We ran PW91 on TaCo6Ge6 (P6/mmm, hexagonal) and found that its average DOS within approximately ±0.4 eV of the Fermi level is 0.713 states/eV per atom.